Relaxed structures from a DFT study of S on O's site near the interface of amorphous HfO2 on monolayer MoS2

They can include metastable forms and reference structures, such as a clean host or a free molecule. Learned potentials proposed many of the starting structures, and made any amorphous part.

A periodic cell (H8Hf46Mo16O95S33), relaxed in r2SCAN+rVV10:
198
Lattice="12.6898 0 0 0 10.9897 0 0 0 19.6023" pbc="T T T"
S 4.35 1.571 1.433
S 7.535 1.566 1.442
S 1.188 7.047 1.438
S 7.537 7.043 1.437
S 10.714 7.03 1.437
S 2.782 9.81 1.423
S 9.131 9.833 1.439
S 12.308 9.821 1.429
S 1.177 1.562 1.475
S 10.73 1.577 1.5
S 2.752 4.305 1.474
S 5.953 4.296 1.452
S 9.142 4.283 1.492
S 12.294 4.288 1.48
S 4.347 7.057 1.458
S 5.943 9.826 1.46
Mo 2.773 0.644 2.997
Mo 9.114 0.649 3.005
Mo 12.303 0.628 3.04
Mo 5.941 0.658 3.007
Mo 1.189 3.386 3.048
Mo 4.357 3.397 3.001
Mo 7.533 3.388 3.017
Mo 2.772 6.142 3.013
Mo 5.948 6.139 2.998
Mo 9.12 6.138 3.007
Mo 12.301 6.137 3.011
Mo 1.202 8.882 2.983
Mo 4.361 8.894 2.995
Mo 7.53 8.884 2.978
Mo 10.725 8.877 2.97
Mo 10.717 3.394 3.067
S 4.341 1.572 4.536
S 7.528 7.069 4.548
S 10.702 7.062 4.546
S 9.123 9.771 4.505
S 12.311 9.755 4.534
S 1.202 1.537 4.593
S 10.68 1.526 4.597
S 7.528 1.556 4.568
S 2.793 4.319 4.584
S 5.942 4.315 4.566
S 9.106 4.32 4.595
S 12.306 4.331 4.602
S 1.198 7.065 4.567
S 4.368 7.064 4.56
S 2.781 9.8 4.551
S 5.951 9.801 4.556
H 8.753 10.101 6.719
O 11.98 2.504 7.154
H 9.116 3.451 7.177
H 11.096 7.255 7.227
O 11.903 10.668 7.213
S 5.533 1.06 7.328
O 2.651 2.623 7.438
H 6.324 5.48 7.399
O 12.033 7.386 7.42
O 1.761 9.197 7.423
O 9.147 10.696 7.364
Hf 10.656 1.119 7.486
O 6.894 6.264 7.501
O 1.499 4.875 7.644
O 3.689 6.519 7.734
O 8.995 2.833 7.92
O 5.445 3.975 7.967
Hf 0.813 2.995 8.24
Hf 12.68 9.229 8.244
Hf 3.585 4.606 8.305
O 11.181 4.818 8.455
Hf 3.119 8.228 8.541
O 7.63 8.873 8.507
O 4.004 10.088 8.486
Hf 3.32 1.188 8.728
Hf 6.862 2.735 8.664
Hf 0.141 5.88 8.701
Hf 5.997 10.063 8.888
O 1.216 1.251 9.181
O 1.292 7.511 9.222
O 7.514 0.557 9.32
Hf 7.295 6.903 9.281
O 10.48 0.688 9.408
O 9.271 6.398 9.434
O 10.751 8.775 9.448
Hf 9.141 9.971 9.425
O 5.398 8.003 9.501
O 7.599 4.507 9.606
Hf 9.721 4.356 9.721
O 3.438 2.954 9.795
O 0.749 4.183 9.947
O 0.497 9.837 10.142
O 3.644 5.437 10.236
O 6.086 2.517 10.464
O 3.141 0.426 10.599
O 11.258 3.111 10.627
O 12.295 6.517 10.631
O 3.098 8.359 10.71
O 5.691 10.614 10.776
O 8.644 2.632 10.92
O 8.482 8.461 10.885
Hf 10.294 7.306 10.994
Hf 1.145 0.564 11.138
O 6.472 6.15 11.119
Hf 4.604 6.979 11.19
Hf 0.882 8.144 11.213
Hf 10.358 1.503 11.317
O 8.941 10.864 11.34
Hf 7.155 0.984 11.381
O 10.339 5.276 11.44
Hf 3.06 3.897 11.573
Hf 6.891 4.118 11.603
Hf 12.31 4.608 11.718
Hf 3.985 10.154 11.905
O 1.74 2.3 12.127
O 1.562 5.23 12.102
O 12.057 0.695 12.211
O 11.685 8.354 12.162
O 4.985 4.078 12.376
O 1.891 10.108 12.392
O 5.232 8.553 12.454
Hf 8.306 9.235 12.783
O 6.95 2.339 13.018
O 8.263 4.612 13.049
O 9.361 7.336 13.016
O 1.59 7.789 13.021
O 3.822 6.441 13.065
O 7.098 10.777 13.116
O 4.445 0.507 13.203
O 9.839 1.647 13.292
O 12.306 3.513 13.451
O 9.966 9.792 13.59
O 12.224 6.111 13.664
O 2.894 3.899 13.762
Hf 1.873 6.007 14.005
Hf 11.112 7.896 14.104
Hf 11.21 0.31 14.157
Hf 1.36 2.534 14.176
O 6.093 5.886 14.195
Hf 8.592 2.949 14.316
Hf 5.055 7.653 14.278
Hf 5.947 0.814 14.44
Hf 8.116 6.23 14.412
O 7.233 8.251 14.377
Hf 1.624 9.38 14.381
Hf 4.738 4.387 14.501
O 12.289 9.547 14.588
O 1.75 0.465 14.652
O 3.595 9.034 14.785
O 4.886 2.43 15.188
Hf 11.621 4.721 15.192
O 10.048 6.103 15.169
O 1.005 4.504 15.338
O 12.496 1.681 15.38
O 1.384 7.48 15.374
O 7.581 1.709 15.549
O 10.235 3.204 15.496
O 7.847 4.469 15.523
O 3.526 5.817 15.452
O 5.763 10.255 15.674
O 10.229 0.482 15.838
O 9.997 8.641 15.897
O 2.313 2.51 16.129
O 5.287 7.75 16.312
O 12.05 6.48 16.439
O 7.899 6.878 16.481
O 5.341 4.462 16.622
Hf 7.12 8.831 16.569
O 1.696 9.608 16.631
Hf 1.322 0.645 16.719
Hf 3.948 9.442 16.807
Hf 11.275 2.025 17.066
Hf 4.284 2.361 17.127
Hf 10.239 7.048 17.135
O 11.894 4.021 17.177
O 8.127 10.45 17.171
O 3.394 0.449 17.298
Hf 1.286 3.914 17.308
Hf 7.25 5.019 17.342
Hf 0.883 7.668 17.259
O 12.123 0.056 17.433
Hf 3.861 5.935 17.443
Hf 10.311 10.121 17.38
Hf 7.795 1.479 17.522
O 1.696 5.859 17.847
O 3.121 7.858 17.782
O 5.855 1.488 17.95
O 11.681 8.404 17.949
O 0.598 2.143 18.025
O 3.312 3.931 18.047
O 7.869 3.373 18.138
O 5.7 9.328 18.123
O 9.79 1.201 18.215
O 9.221 5.591 18.225
O 9.037 8.443 18.275
O 5.721 6.096 18.496
H 5.896 10.177 18.547
H 9.593 4.801 18.634
H 5.879 6.931 18.955
H 8.901 8.255 19.209

A periodic cell (H8Hf46Mo16O95S33), relaxed in r2SCAN+rVV10:
198
Lattice="12.6898 0 0 0 10.9897 0 0 0 19.6023" pbc="T T T"
S 12.312 9.808 1.446
S 1.184 1.555 1.484
S 4.359 1.56 1.455
S 7.541 1.558 1.473
S 10.724 1.573 1.522
S 2.762 4.298 1.493
S 5.962 4.287 1.474
S 9.146 4.277 1.516
S 12.296 4.284 1.501
S 1.195 7.04 1.464
S 7.545 7.039 1.461
S 10.719 7.023 1.462
S 4.353 7.054 1.48
S 2.788 9.804 1.452
S 5.948 9.818 1.485
S 9.134 9.829 1.468
Mo 2.775 0.642 3.02
Mo 5.946 0.649 3.034
Mo 9.119 0.645 3.04
Mo 12.305 0.623 3.046
Mo 4.365 3.387 3.019
Mo 7.539 3.381 3.044
Mo 2.782 6.133 3.036
Mo 5.954 6.133 3.019
Mo 9.125 6.131 3.033
Mo 12.307 6.129 3.037
Mo 1.204 8.876 3.007
Mo 4.368 8.888 3.024
Mo 7.533 8.878 3.005
Mo 10.729 8.87 2.994
Mo 1.193 3.377 3.061
Mo 10.723 3.388 3.091
S 9.128 9.762 4.532
S 1.192 1.531 4.593
S 10.7 1.522 4.631
S 4.347 1.566 4.561
S 7.527 1.551 4.602
S 2.801 4.302 4.604
S 5.946 4.31 4.585
S 9.112 4.314 4.62
S 12.316 4.319 4.626
S 1.209 7.056 4.588
S 4.378 7.057 4.58
S 7.532 7.061 4.573
S 10.709 7.056 4.572
S 2.782 9.798 4.581
S 5.956 9.795 4.586
S 12.313 9.756 4.554
H 8.911 10.106 6.703
H 11.285 7.238 7.049
O 2.409 1.82 7.2
H 9.135 3.396 7.191
O 12.118 2.485 7.334
O 11.97 10.551 7.316
S 5.413 0.984 7.405
H 6.386 5.414 7.385
O 12.166 7.349 7.43
O 9.209 10.716 7.386
Hf 10.804 1.086 7.542
O 6.874 6.249 7.508
O 3.709 6.495 7.543
O 1.642 4.637 7.641
O 5.497 3.913 7.881
O 1.895 9.542 7.925
O 9.022 2.806 7.956
O 4.293 9.599 8.003
Hf 3.692 4.633 8.248
Hf 2.952 0.247 8.276
Hf 1.097 2.734 8.342
O 11.14 4.832 8.417
O 7.658 8.842 8.496
Hf 12.654 9.133 8.454
Hf 0.194 5.699 8.621
Hf 6.85 2.642 8.66
Hf 3.324 7.978 8.715
Hf 6.07 10.016 8.824
O 1.363 7.358 9.124
O 7.537 0.584 9.29
O 1.037 0.98 9.302
Hf 7.291 6.875 9.289
O 10.513 0.661 9.448
O 9.256 6.382 9.428
Hf 9.147 9.997 9.433
O 3.063 3.103 9.529
O 10.757 8.789 9.455
O 7.565 4.476 9.592
O 5.373 7.853 9.604
Hf 9.697 4.349 9.683
O 0.784 4.16 10.053
O 3.666 5.548 10.082
O 3.173 0.062 10.281
O 0.519 9.571 10.378
O 6.026 2.504 10.456
O 12.214 6.46 10.468
O 11.214 3.141 10.636
O 5.795 10.505 10.728
O 8.61 2.607 10.928
O 3.131 8.16 10.854
O 8.498 8.479 10.878
Hf 10.267 7.298 10.988
Hf 1.189 0.414 11.211
O 6.616 6.165 11.184
Hf 0.948 7.8 11.233
Hf 10.356 1.51 11.324
Hf 2.805 3.956 11.337
O 8.922 10.88 11.336
Hf 7.114 0.984 11.384
Hf 4.692 6.762 11.393
O 10.295 5.277 11.457
Hf 6.865 4.107 11.574
Hf 12.235 4.635 11.711
Hf 4.065 10.054 11.807
O 1.533 5.506 11.986
O 1.802 2.227 12.077
O 12.073 0.671 12.203
O 4.866 4.38 12.173
O 11.705 8.193 12.164
O 5.314 8.506 12.458
O 2.125 10.182 12.511
Hf 8.309 9.252 12.779
O 4.577 0.505 13.013
O 6.874 2.394 12.998
O 8.228 4.617 13.045
O 9.336 7.344 13.019
O 1.539 7.849 13.102
O 7.168 10.834 13.162
O 9.848 1.658 13.295
O 3.802 6.529 13.273
O 12.359 3.518 13.4
O 10.006 9.782 13.541
O 2.8 3.988 13.619
O 12.232 6.089 13.683
Hf 1.823 6.034 14.044
Hf 1.383 2.542 14.149
Hf 11.111 7.898 14.094
Hf 11.225 0.312 14.156
O 6.064 5.936 14.217
Hf 8.572 2.963 14.289
Hf 5.908 0.831 14.418
Hf 4.647 4.472 14.425
Hf 8.109 6.235 14.405
Hf 5.122 7.778 14.352
O 7.267 8.281 14.416
Hf 1.651 9.413 14.417
O 12.3 9.554 14.584
O 1.768 0.497 14.678
O 3.599 9.05 14.864
O 4.822 2.482 15.081
Hf 11.605 4.726 15.21
O 10.047 6.125 15.162
O 0.974 4.503 15.34
O 12.497 1.704 15.358
O 1.407 7.488 15.432
O 7.551 1.729 15.513
O 10.224 3.215 15.475
O 7.865 4.48 15.517
O 3.407 5.676 15.546
O 5.762 10.219 15.624
O 10.224 0.49 15.824
O 9.978 8.667 15.899
O 2.321 2.554 16.107
O 5.292 7.745 16.385
O 12.037 6.494 16.453
O 7.9 6.883 16.487
O 5.338 4.452 16.599
Hf 7.14 8.848 16.606
Hf 1.335 0.675 16.728
O 1.687 9.632 16.678
Hf 3.94 9.459 16.867
Hf 11.275 2.036 17.051
Hf 4.292 2.431 17.067
Hf 10.217 7.067 17.132
O 11.88 4.031 17.182
O 8.127 10.485 17.167
O 3.402 0.487 17.279
Hf 1.282 3.94 17.305
Hf 7.242 5.023 17.331
Hf 0.871 7.681 17.297
O 12.12 0.079 17.425
Hf 10.308 10.141 17.377
Hf 7.795 1.51 17.484
Hf 3.846 5.93 17.481
O 3.109 7.863 17.823
O 5.85 1.51 17.879
O 1.67 5.869 17.9
O 0.605 2.167 18.017
O 11.65 8.425 17.96
O 7.867 3.387 18.142
O 3.307 3.935 18.07
O 5.705 9.42 18.132
O 9.789 1.228 18.199
O 9.214 5.607 18.231
O 8.99 8.465 18.266
O 5.72 6.047 18.521
H 5.889 10.3 18.496
H 9.59 4.82 18.642
H 5.891 6.841 19.043
H 8.844 8.282 19.199

A periodic cell (H8Hf46Mo16O95S33, charge +1, net moment 1 μB), relaxed in r2SCAN+rVV10:
198
Lattice="12.6898 0 0 0 10.9897 0 0 0 19.6023" pbc="T T T"
S 4.28 1.605 1.436
S 1.11 7.082 1.443
S 2.706 9.845 1.43
S 12.223 9.855 1.433
S 1.097 1.599 1.469
S 7.467 1.605 1.467
S 10.641 1.62 1.521
S 2.677 4.34 1.471
S 5.887 4.332 1.464
S 9.066 4.324 1.516
S 12.209 4.326 1.492
S 4.278 7.096 1.46
S 7.469 7.086 1.458
S 10.635 7.066 1.456
S 5.869 9.865 1.477
S 9.049 9.874 1.462
Mo 2.691 0.683 2.997
Mo 5.866 0.697 3.021
Mo 9.04 0.689 3.038
Mo 12.224 0.666 3.038
Mo 1.112 3.421 3.046
Mo 4.282 3.433 3
Mo 7.459 3.427 3.039
Mo 2.701 6.176 3.012
Mo 5.873 6.178 3.008
Mo 9.044 6.176 3.032
Mo 12.227 6.173 3.024
Mo 1.122 8.919 2.985
Mo 4.285 8.932 3.007
Mo 7.45 8.924 3.001
Mo 10.647 8.914 2.985
Mo 10.642 3.433 3.091
S 4.258 1.612 4.534
S 9.046 9.805 4.525
S 12.235 9.796 4.538
S 1.117 1.574 4.58
S 7.446 1.597 4.595
S 10.624 1.564 4.631
S 2.719 4.348 4.582
S 5.858 4.355 4.573
S 9.031 4.358 4.62
S 12.241 4.365 4.617
S 1.133 7.101 4.566
S 4.29 7.101 4.562
S 7.447 7.106 4.567
S 10.633 7.101 4.565
S 2.697 9.841 4.558
S 5.869 9.845 4.577
H 8.93 10.111 6.685
H 11.298 7.289 6.987
O 2.394 1.905 7.219
H 9.16 3.397 7.186
O 12.089 2.529 7.346
H 6.405 5.374 7.293
O 11.987 10.592 7.299
S 5.292 1.197 7.426
O 12.166 7.4 7.398
O 9.209 10.714 7.383
Hf 10.794 1.108 7.522
O 6.803 6.221 7.534
O 3.747 6.503 7.647
O 1.684 4.68 7.662
O 5.472 3.713 7.884
O 1.909 9.605 7.899
O 4.337 9.745 7.924
O 9.072 2.812 7.959
Hf 2.903 0.34 8.3
Hf 3.684 4.614 8.309
Hf 1.048 2.796 8.367
O 11.112 4.905 8.373
Hf 12.65 9.167 8.429
O 7.657 8.846 8.493
Hf 0.189 5.745 8.605
Hf 3.308 8.093 8.643
Hf 6.969 2.614 8.765
Hf 6.071 9.997 8.873
O 1.373 7.413 9.079
O 7.503 0.572 9.259
O 1.039 1.017 9.301
Hf 7.294 6.87 9.287
O 10.504 0.662 9.431
O 9.239 6.405 9.433
O 10.771 8.8 9.444
Hf 9.16 9.991 9.424
O 3.026 3.12 9.589
O 7.564 4.478 9.582
O 5.395 7.986 9.564
Hf 9.727 4.378 9.661
O 0.661 4.193 9.962
O 3.78 5.477 10.163
O 3.194 0.108 10.293
O 0.527 9.618 10.353
O 6.029 2.495 10.498
O 12.252 6.497 10.464
O 11.183 3.148 10.634
O 3.136 8.217 10.758
O 5.817 10.495 10.758
O 8.575 2.579 10.854
O 8.507 8.481 10.878
Hf 10.289 7.313 10.992
Hf 1.196 0.455 11.216
O 6.562 6.167 11.151
Hf 0.951 7.862 11.206
Hf 10.352 1.507 11.309
Hf 4.678 6.902 11.335
O 8.907 10.883 11.321
Hf 7.111 0.98 11.44
O 10.33 5.302 11.43
Hf 2.977 3.93 11.456
Hf 6.884 4.106 11.608
Hf 12.273 4.633 11.695
Hf 4.074 10.14 11.856
O 1.584 5.406 11.979
O 1.841 2.235 12.102
O 12.079 0.688 12.181
O 11.727 8.22 12.157
O 4.933 4.189 12.292
O 5.278 8.558 12.487
O 2.125 10.196 12.5
Hf 8.328 9.246 12.787
O 4.654 0.607 12.984
O 6.948 2.385 13.023
O 8.271 4.618 13.037
O 9.363 7.348 13.016
O 1.596 7.841 13.057
O 3.83 6.492 13.162
O 7.193 10.822 13.199
O 9.855 1.665 13.274
O 12.385 3.52 13.396
O 10.027 9.789 13.528
O 2.842 3.976 13.688
O 12.268 6.096 13.655
Hf 1.859 6.028 14.019
Hf 11.237 0.322 14.147
Hf 11.139 7.899 14.096
Hf 1.402 2.541 14.169
O 6.093 5.905 14.197
Hf 8.607 2.971 14.311
Hf 5.103 7.712 14.349
Hf 8.129 6.24 14.407
O 7.255 8.267 14.397
Hf 1.67 9.407 14.41
Hf 5.959 0.841 14.465
Hf 4.7 4.43 14.471
O 12.322 9.564 14.564
O 1.798 0.495 14.681
O 3.628 9.058 14.843
O 4.846 2.453 15.137
O 10.069 6.116 15.148
Hf 11.64 4.734 15.193
O 1.01 4.52 15.345
O 12.518 1.702 15.357
O 1.425 7.493 15.396
O 7.58 1.74 15.541
O 10.262 3.216 15.469
O 7.878 4.485 15.519
O 3.497 5.782 15.494
O 5.77 10.254 15.666
O 10.243 0.494 15.813
O 10 8.664 15.881
O 2.332 2.55 16.127
O 12.058 6.517 16.41
O 5.315 7.755 16.366
O 7.923 6.887 16.477
O 5.353 4.458 16.605
Hf 7.156 8.847 16.6
Hf 1.346 0.672 16.731
O 1.707 9.63 16.655
Hf 3.967 9.47 16.858
Hf 11.293 2.043 17.05
Hf 4.299 2.412 17.112
Hf 10.241 7.067 17.122
O 11.898 4.047 17.173
O 8.146 10.486 17.153
O 3.409 0.482 17.307
Hf 1.294 3.943 17.314
Hf 7.263 5.031 17.338
Hf 0.891 7.69 17.272
O 12.136 0.076 17.415
Hf 10.324 10.143 17.366
Hf 7.808 1.507 17.518
Hf 3.867 5.949 17.468
O 3.132 7.874 17.805
O 5.865 1.513 17.92
O 1.691 5.883 17.868
O 11.672 8.42 17.946
O 0.604 2.169 18.016
O 7.888 3.393 18.141
O 3.32 3.955 18.064
O 5.732 9.378 18.14
O 9.81 1.223 18.195
O 9.232 5.614 18.224
O 9.016 8.47 18.253
O 5.735 6.073 18.509
H 9.609 4.832 18.645
H 5.924 10.234 18.551
H 5.904 6.876 19.018
H 8.878 8.287 19.188

A periodic cell (H8Hf46Mo16O95S33, charge +1, net moment 1 μB), relaxed in r2SCAN+rVV10:
198
Lattice="12.6898 0 0 0 10.9897 0 0 0 19.6023" pbc="T T T"
S 11.067 6.911 1.438
S 9.479 9.697 1.445
S 1.554 1.443 1.525
S 7.846 1.446 1.463
S 11.079 1.444 1.478
S 4.685 1.455 1.537
S 6.267 4.191 1.512
S 9.473 4.166 1.476
S 12.67 4.172 1.493
S 1.557 6.933 1.502
S 7.853 6.925 1.472
S 3.141 9.7 1.516
S 6.278 9.699 1.517
S 12.683 9.691 1.456
S 3.124 4.193 1.558
S 4.682 6.957 1.559
Mo 9.459 0.527 2.994
Mo 7.879 3.275 3.032
Mo 11.06 3.273 3.042
Mo 9.465 6.018 3.004
Mo 12.645 6.016 3.033
Mo 7.888 8.765 3.016
Mo 11.076 8.758 2.979
Mo 3.114 0.521 3.1
Mo 6.295 0.532 3.071
Mo 12.643 0.51 3.051
Mo 1.536 3.268 3.096
Mo 4.711 3.285 3.105
Mo 3.115 6.027 3.102
Mo 6.294 6.026 3.069
Mo 1.548 8.762 3.051
Mo 4.712 8.78 3.09
S 11.037 6.94 4.545
S 9.497 9.665 4.526
S 1.502 1.423 4.643
S 4.712 1.44 4.626
S 7.906 1.446 4.585
S 11.009 1.42 4.571
S 6.326 4.2 4.628
S 9.469 4.2 4.586
S 12.621 4.205 4.612
S 1.511 6.942 4.629
S 4.722 6.942 4.65
S 7.907 6.948 4.585
S 12.635 9.649 4.569
S 3.114 9.669 4.643
S 6.333 9.678 4.621
S 3.118 4.204 4.667
H 8.463 10.218 6.744
S 5.61 1.074 7.202
O 11.879 2.532 7.183
H 9.061 3.507 7.158
H 11.014 7.278 7.228
O 11.793 10.68 7.187
O 9.028 10.727 7.329
Hf 10.554 1.136 7.447
O 2.571 2.619 7.42
H 6.207 5.545 7.351
O 11.947 7.415 7.433
O 1.671 9.254 7.423
O 6.782 6.318 7.484
O 1.424 4.89 7.645
O 3.586 6.568 7.721
O 8.913 2.903 7.907
O 5.338 3.996 7.928
Hf 0.729 3.018 8.236
Hf 12.585 9.261 8.236
Hf 3.485 4.652 8.292
O 11.09 4.863 8.441
O 3.921 10.162 8.424
Hf 3.018 8.272 8.531
O 7.529 8.898 8.479
Hf 3.201 1.217 8.745
Hf 6.788 2.843 8.66
Hf 0.055 5.906 8.704
Hf 5.873 10.025 8.899
O 7.303 0.627 9.227
O 1.14 1.266 9.17
O 1.201 7.546 9.211
Hf 7.201 6.925 9.273
O 10.363 0.71 9.368
O 9.175 6.437 9.411
O 10.64 8.814 9.433
Hf 9.043 9.988 9.385
O 5.291 8.048 9.484
O 7.491 4.575 9.589
Hf 9.63 4.396 9.697
O 3.319 2.993 9.778
O 0.639 4.198 9.943
O 0.392 9.868 10.135
O 3.538 5.473 10.218
O 5.952 2.578 10.429
O 3.042 0.448 10.6
O 11.134 3.145 10.619
O 12.192 6.551 10.616
O 3.003 8.404 10.694
O 8.509 2.658 10.848
O 5.579 10.624 10.767
O 8.369 8.49 10.861
Hf 10.185 7.341 10.988
Hf 1.033 0.59 11.146
O 6.357 6.195 11.103
Hf 4.484 7.011 11.2
Hf 0.773 8.172 11.208
Hf 10.229 1.53 11.282
O 8.775 10.913 11.263
Hf 7.009 1.037 11.357
O 10.232 5.315 11.425
Hf 2.939 3.935 11.568
Hf 6.769 4.164 11.602
Hf 12.197 4.639 11.718
Hf 3.873 10.186 11.931
O 1.633 2.331 12.12
O 1.45 5.273 12.088
O 11.575 8.388 12.143
O 11.932 0.728 12.178
O 4.867 4.125 12.363
O 1.782 10.147 12.392
O 5.128 8.587 12.451
Hf 8.173 9.27 12.762
O 6.838 2.388 12.983
O 8.153 4.653 13.027
O 9.245 7.376 12.998
O 1.48 7.829 13.015
O 3.705 6.484 13.052
O 6.99 10.832 13.098
O 4.354 0.571 13.178
O 9.713 1.685 13.25
O 12.201 3.548 13.442
O 9.841 9.842 13.543
O 12.112 6.148 13.653
O 2.78 3.943 13.753
Hf 1.756 6.044 14
Hf 11.086 0.355 14.138
Hf 10.992 7.937 14.09
Hf 1.253 2.569 14.178
O 5.978 5.922 14.175
Hf 8.483 2.992 14.298
Hf 4.943 7.689 14.284
Hf 5.843 0.849 14.442
Hf 8.002 6.271 14.4
O 7.119 8.291 14.367
Hf 1.505 9.417 14.385
Hf 4.625 4.423 14.497
O 1.645 0.502 14.649
O 12.167 9.594 14.562
O 3.483 9.077 14.771
O 4.772 2.463 15.177
Hf 11.509 4.76 15.187
O 9.934 6.141 15.152
O 0.893 4.544 15.335
O 12.385 1.717 15.369
O 3.42 5.868 15.438
O 1.264 7.518 15.368
O 7.471 1.752 15.527
O 10.125 3.238 15.472
O 7.73 4.505 15.502
O 5.648 10.29 15.668
O 10.113 0.523 15.821
O 9.883 8.68 15.872
O 2.199 2.549 16.127
O 5.175 7.789 16.316
O 11.93 6.518 16.434
O 7.785 6.909 16.463
O 5.227 4.496 16.608
Hf 7.009 8.867 16.579
O 1.58 9.643 16.625
Hf 1.21 0.682 16.717
Hf 3.835 9.482 16.807
Hf 11.165 2.058 17.059
Hf 4.173 2.403 17.118
Hf 10.114 7.087 17.119
O 8.016 10.498 17.141
O 11.777 4.054 17.169
O 3.283 0.488 17.296
Hf 1.168 3.95 17.31
Hf 7.146 5.05 17.33
Hf 0.76 7.705 17.252
O 12.009 0.089 17.416
Hf 3.748 5.973 17.434
Hf 10.194 10.159 17.367
Hf 7.692 1.52 17.505
O 1.576 5.901 17.837
O 3.009 7.894 17.781
O 5.752 1.539 17.939
O 11.543 8.444 17.941
O 0.484 2.174 18.026
O 3.194 3.974 18.039
O 7.786 3.409 18.121
O 5.58 9.386 18.13
O 9.685 1.229 18.21
O 9.105 5.638 18.226
O 8.876 8.484 18.241
O 5.617 6.102 18.491
H 5.773 10.243 18.538
H 9.481 4.852 18.64
H 5.769 6.919 18.982
H 8.735 8.292 19.174
